Calculated properties

compound, system, functional, remark, result
the aqueous equilibrium [Co(H2O)6]²⁺ + SO3²⁻ ⇌ [Co(SO3)(H2O)5] + H2O, "ligand, in any protonation state: sulfite", PBE0-D3(BJ)/SMD//B3LYP-D4 with no outer waters, the same calculation in ωB97M-V/SMD missed its lab check; the method's mean absolute error on like measurements is 8.8 log units, base-10 logarithm of the binding constant K at 25 °C 16.1
a free-standing (100) film of 6 cation layers cut from monoclinic (P21/c) ZrO2, with 1 × (O added as a peroxide) on each face per 28 Å² cell, HSE06 on r2SCAN+rVV10 geometries, not checked against measurements; the k-mesh can miss a band edge, average bulk-based EA of the two surfaces 3.42 eV